{"compound": "yttrium scandium indium nitride (YScInN3)", "space_group": "Imm2", "method": "SevenNet-0 (machine-learned potential)", "E_form [eV atom⁻¹]": -1.15}
{"compound": "ordered W0.75Mo0.25S2", "space_group": "P-6m2", "method": "AM05", "remark": "doubtful: it includes the strain energy of another functional's geometry", "E_form [eV atom⁻¹]": -0.84}
{"compound": "ordered Sc0.75In0.25N", "space_group": "R-3m", "method": "SevenNet-l3i5 (machine-learned potential)", "E_form [eV atom⁻¹]": -1.39}
{"compound": "Zr8Mo4CN3", "space_group": "P-3m1", "method": "GGA-PBE", "remark": "doubtful: it includes the strain energy of another functional's geometry", "E_form [eV atom⁻¹]": -0.55}